Simulation summary

r2SCAN meta-GGA predicts that In3AlF6 (Immm) has a hull distance of 86 meV atom⁻¹, an atomization energy per atom of 4.19 eV per atom and a mass density of 4.53 g/cm³. r2SCAN meta-GGA gives tetragonal Al2 Ba1 Ir2 (P4/nmm, no. 129) a mean Ba Bader volume of 23.1 Å^3, a mean Ir Bader volume of 31.3 Å^3 and a mean Al Bader volume of 7.4 Å^3. r2SCAN meta-GGA predicts that rhombohedral Hf1 Mg2 Ti1 (R3m, no. 160) has an average Bader charge of Mg of 0.57 e, an average Bader charge of Hf of -1.01 e and an average Bader charge of Ti of -0.12 e. r²SCAN+rVV10 gives monoclinic Cd2 Cl6 Na1 Tl1 (C2/c, no. 15) a ΔHf of -1.46 eV per atom. r2SCAN meta-GGA gives tetragonal Ga1 Pd3 Si4 Y2 (P-4m2, no. 115) a real dielectric function ε1(633 nm) of 2.9 and an imaginary permittivity ε″ at 633 nm of 18. r2SCAN meta-GGA predicts that rhombohedral Ag1 Cu3 S3 (R-3, no. 148) has a reflectivity at 450 nm of 15 %, a reflectivity at 550 nm of 14 %, a reflectivity at 633 nm of 22 % and a reflectivity at 650 nm of 37 %. r2SCAN meta-GGA predicts that monoclinic Ag1 Au3 Ga2 (C2/c, no. 15) has an average imaginary part of the interband relative permittivity (800–2500 nm) of 47. r²SCAN shifted to the HSE06 gap gives rhombohedral I6 Nb1 O18 Rb2 (R-3, no. 148) a calculated absorption onset energy minus bandgap of 0.10 eV, a direct absorption onset at α = 10 μm⁻¹ of 4.69 eV, a direct absorption coefficient at 589 nm of 1.0 per μm and a photovoltaic efficiency limit of a 0.5 μm film from direct optical transitions of 24.5 %. r2SCAN meta-GGA predicts that cubic Al2 Ba3 Pd6 (Im-3m, no. 229) has a mean Ba Bader volume of 26.9 Å^3, a mean Pd Bader volume of 23.0 Å^3 and a mean Al Bader volume of 13.3 Å^3. r2SCAN meta-GGA predicts that orthorhombic Fe1 Ta4 W3 (Pmmm, no. 47) has an intraband plasma frequency of 5.02 eV, a vF,rms of 5.81 ×10⁵ m/s, a ρ·λ of 12.2 ×10⁻¹⁶ Ω m², a minimum plasma frequency of 3.75 eV, a maximum plasma frequency of 5.84 eV and a resistivity scaling figure of merit ρλ for the best axis of 9.04 ×10⁻¹⁶ Ω m². HSE06 hybrid DFT gives rhombohedral cesium chlorate (CsClO3) (R3m, no. 160) a calculated Eg of 6.99 eV. r2SCAN meta-GGA gives cubic Co1 Fe1 Nb6 (Pm-3, no. 200) an intraband plasma frequency of 2.62 eV, a vF,rms of 2.17 ×10⁵ m/s and a ρ·λ of 17.1 ×10⁻¹⁶ Ω m². r2SCAN meta-GGA gives hexagonal Ca1 In2 Pd3 (P63/mmc, no. 194) a principal EFG component Vzz at the Ca site of -1.02 ×10²¹ V/m², a ηQ(Ca) of 0.00, a Ca quadrupolar coupling constant CQ (absolute value) of 1.00 MHz, a highest nuclear quadrupole resonance frequency of calcium of 0.215 MHz, a principal EFG component Vzz at the In site of 9.41 ×10²¹ V/m² and a ηQ(In) of 0.00. r²SCAN+rVV10 gives triclinic C36H34N2NiO6 (P-1, no. 2) a mh* (4° from a) of 5.3 m₀ and a hole effective mass mh* at 18° from the (001) normal of 24 m₀. r2SCAN meta-GGA predicts that cubic Al1 Au2 Mg1 (Fm-3m, no. 225) has an Au 5d PDOS at EF (states/eV/Au atom) of 0.064 and an Al 3p PDOS at EF (states/eV/Al atom) of 0.38. r²SCAN+rVV10 predicts that tetragonal Br6 Ge1 Mg1 Sn1 (P42nm, no. 102) has a per-atom electron population of the occupied Sn(5s) states of 2.0, a mean energy of the filled tin 5s states measured from the valence band edge of -5.11 eV, a per-atom electron population of the occupied Sn(5p) states of 1.4, a per-atom electron population of the occupied Ge(4s) states of 2.0, a mean energy of the filled germanium 4s states measured from the valence band edge of -6.61 eV and a per-atom electron population of the occupied Ge(4p) states of 1.6.